Calculated properties

the Mo atom adsorbed on Mo/Si-terminated MoSi₂(110) (C11b phase) (non-reconstructed surface) was studied in RPBE + transition-state theory with r²SCAN vibrations (remark: the same calculation in r2SCAN missed its lab check on pure metals' adatoms; its lowest form is Mo on Si's site plus Si adatom; uses lower magnetic states in which it wasn't relaxed; this ideal face wouldn't be stable in equilibrium; may not be converged with the cell's size), where its log10 of the surface mass-transport diffusivity δD in cm³/s at 100 °C (across [-110], stoichiometric crystal) equals -55.0, its log10 of the surface mass-transport diffusivity δD in cm³/s at 300 °C (across [-110], stoichiometric crystal) equals -39.3 and its log10 of the surface mass-transport diffusivity δD in cm³/s at 400 °C (across [-110], stoichiometric crystal) equals -34.9.